Ni3Ga2As [Pnma] was studied in r²SCAN, where its net magnetization equals 0.00 μB/atom.
Within r2SCAN+rVV10, Ni$_{3}$AgAs$_{3}$ [#11] is found to have a net magnetization of 0.00 μB/atom.
Ca$_{2}$RuO$_{5}$ [#139] was studied in r²SCAN, where its net magnetization equals 0.00 μB/atom.
Cs$_{3}$MnI$_{5}$ [#140] was studied in r2SCAN+U+rVV10 (remark: the magnetic order is undecided), where its net magnetization equals 0.56 μB/atom.
HfZrSnO5 [P21/c] was studied in r2SCAN+rVV10, where its net magnetization equals 0.00 μB/atom.
Within r²SCAN, PtAu2ZrO5 [C2] is found to have a net magnetization of 0.00 μB/atom.
Zn$_{2}$SeS [#29] was studied in r2SCAN+rVV10, where its net magnetization equals 0.00 μB/atom.
BaCO$_{3}$ [#188] was studied in r²SCAN, where its net magnetization equals 0.00 μB/atom.